Computed values

## Al3AsInP3 (space group Pm)
HSE06 results
theoretical electronic band gap: 2.09 eV

## TaTiN2 (space group Pmma), on the lattice of TaMoN2
HSE12+SOC results
theoretical electronic band gap: 0.00 eV

## Nb4NiRu (space group P2/m)
r²SCAN+rVV10 results
theoretical electronic band gap: 0.00 eV

## CuIn3P2S2 (space group P-4m2)
HSE06 results
theoretical electronic band gap: 1.08 eV